First-principles data

the reaction BO* → B* + O* on Ru(10-15) | rev-vdW-DF2 (remark: not checked against measurements) | surface reaction energy ΔE, each adsorbate in its own cell 0.47 eV